Calculated properties

| formula | symmetry | system | theory | interatomic distance d_P–C from the defect P, averaged over 3 adjacent C atoms [Å] |
|---|---|---|---|---|
| 4H-SiC | P63mc | P on Si's site next to vanadium (V, which isn't a vacancy) on Si's site, 4H polytype, charge 0, C1 symmetry | PBEsol at r²SCAN's lattice | 1.806 |